1. strontium lead fluoride SrPbF<sub>6</sub> (space group R-3m), in the SrGeF<sub>6</sub> lattice: LDA+U (remark: without LO-TO splitting) highest-frequency Γ mode without LO–TO splitting 693 cm-1
2. Rb2LaScS4 (space group P2/m): PBEsol (remark: without LO-TO splitting) highest-frequency Γ mode without LO–TO splitting 275 cm-1
3. L12 MnPt3 (space group Pm-3m), +1.6% biaxial strain in the (110) plane, other dimensions held: PET-OMat-S (machine-learned potential) (remark: without LO-TO splitting) highest-frequency Γ mode without LO–TO splitting 184 cm-1
4. B2 PdAl (space group Pm-3m), +2.25% shear strain between [110] and [001]: HSEsol (remark: without LO-TO splitting) highest-frequency Γ mode without LO–TO splitting 253 cm-1
5. KMg4P3 (space group P4/mmm): PET-MAD-S 1.6+D3(BJ) (machine-learned potential) (remark: without LO-TO splitting) highest-frequency Γ mode without LO–TO splitting 372 cm-1
6. Ta-Ti-W compound TaTiW<sub>8</sub> (space group P-1): PET-MAD-S 1.6 (machine-learned potential) (remark: without LO-TO splitting) highest-frequency Γ mode without LO–TO splitting 277 cm-1
7. Pd-In-Hf compound Pd<sub>2</sub>InHf (space group P4/mmm): HISS (remark: without LO-TO splitting) highest-frequency Γ mode without LO–TO splitting 166 cm-1
8. strontium calcium tin sulfide Sr<sub>3</sub>Ca<sub>3</sub>SnS<sub>8</sub> (space group R-3m), uniaxial strain ε = -3% along [11-20]: r2SCAN (remark: without LO-TO splitting) highest-frequency Γ mode without LO–TO splitting 280 cm-1